Simulation summary

Q: What does r²SCAN give for SrRh2O4 (I41)?
A: The plasma frequency is 0.63 eV, the rms Fermi velocity is 0.90 ×10⁵ m/s, the resistivity times mean free path is 123 ×10⁻¹⁶ Ω m², the lowest plasma frequency is 0.54 eV, the highest plasma frequency is 0.78 eV and the resistivity times mean free path along best axis is 85.1 ×10⁻¹⁶ Ω m².

Task: estimate the r2SCAN+rVV10 with HSE06 band edges result for the orthorhombic BaTiO3(100)/MgSe(100) interface.
Answer: valence offset (film less substrate) -1.79 eV and conduction offset (film less substrate) -0.81 eV